DFT-LDA gives Ge3Si in P3m1 a calculated occupied-unoccupied gap of 0.034 eV.

GFN1-xTB (tight binding) gives Ga substituting for Ge in GeSi3 in P-4m2 (1 in 8) a calculated occupied-unoccupied gap of 0.000 eV.

PBE+D3 gives a neutral Bi vacancy (site 2 of 3) in BiSbTe2 in P3m1 (36-atom cell) a calculated occupied-unoccupied gap of 0.000 eV.

GGA-PBEsol gives Ga2Al3As4Sb in Cm, no. 8 a calculated occupied-unoccupied gap of 0.000 eV.